Simulation summary

SrZn2As2 (P6_3/mmc) was studied in DFT (r2SCAN), where its ΔE_f equals -0.63 eV/atom.
Within DFT (r2SCAN), cubic perovskite KMnF3 (Pm-3m) is found to have a density ρ of 3.42 g/cm³, an E_compound − E_competing phases of -30 meV/atom and a cohesive energy per atom of 4.34 eV/atom. Experimentally, it has a density of 3.42 g/cm³ (perovskite).
Within r2SCAN+U, KNiCoF6 (P4/nmm) is found to have a maximum magnetic moment on an individual atom of 3.07 μB, a μ_0M of 0.00 T and an energy gain of the FM state over the most stable alternative spin configuration of -133 meV per magnetic atom.
Within DFT (PBE), Ba3Hg2As4 (C2/m) is found to have a density ρ of 6.74 g/cm³, an E_compound − E_competing phases of -13 meV/atom, a cohesive energy per atom of 2.78 eV/atom and a DOS(E_F) of 0.093 per eV per atom.
RbIn2Br6 (P-4) was studied in r2SCAN+rVV10, where its density ρ equals 4.00 g/cm³, its E_compound − E_competing phases equals 35 meV/atom and its cohesive energy per atom equals 2.86 eV/atom.
Within r2SCAN+rVV10, Pb(OH)2·H2O (P21) is found to have a mean atomic volume of 10.1 Å³ per atom.
Sr3La2Al2O8(O2) (I4/mmm) was studied in DFT (r2SCAN), where its mean atomic volume equals 13.1 Å³ per atom.
Within DFT (PBE), HB2O2 (I-42d) is found to have a density ρ of 0.56 g/cm³, an E_compound − E_competing phases of 143 meV/atom and a cohesive energy per atom of 5.66 eV/atom.